Calculated properties

PBEsol run on MgCdZnO3 (space group Cm) finished: lowest zone-center optical phonon frequency (negative if imaginary) = 86.17 1/cm
PET-OMAD-S (machine-learned potential) run on AlCs2CuI6 (space group #225) finished: lowest zone-center optical phonon frequency (negative if imaginary) = -31.00 1/cm
PBE run on BrCl2K3 (space group #164), (0001) in-plane biaxial strain of +2% finished: lowest zone-center optical phonon frequency (negative if imaginary) = 75.44 1/cm
LDA run on B3InP4 (space group #215) finished: lowest zone-center optical phonon frequency (negative if imaginary) = 132.1 1/cm
r²SCAN+rVV10 run on HfPtS2Se2 (space group #6), [010]–[100] shear strain: +1.5% finished: lowest zone-center optical phonon frequency (negative if imaginary) = 68.52 1/cm
PET-MAD-S 1.6 (machine-learned potential) run on Mg3Pb5S7Se (space group R3m) finished: lowest zone-center optical phonon frequency (negative if imaginary) = 26.13 1/cm
PBE run on O7P2Si (space group #176) finished: lowest zone-center optical phonon frequency (negative if imaginary) = 94.64 1/cm, relative permittivity εr (electronic contribution, averaged over directions) = 2.607, mean long-wavelength refractive index = 1.615, ne − no = 0.003
revPBE run on HfTa2 (space group Fd-3m), on the lattice of HfV2 finished: lowest zone-center optical phonon frequency (negative if imaginary) = 78.67 1/cm